Calculated properties

r²SCAN predicts that the neutral C vacancy (V_C) (next to 1 Nb, 4 Ta and 1 Ti) in C4NbTa2Ti [P4/mmm] (32-atom host supercell, chemical potentials taken from the elemental phases) has an energy of formation of 1.1 eV.
r²SCAN predicts that B2F8Mg [C2/m] has an effective mass of electrons of 0.64 m₀.